First-principles data

the gas-phase ligand exchange MoO2F2 + AlH3 → MoH(O)2F + AlH2F / ωB97M-V//ωB97X-D3(BJ) (remark: not checked against measurements) / enthalpy change at 298 K from the separated reactants to the singlet activated complex of step 2 of 2: -101.4 kJ mol⁻¹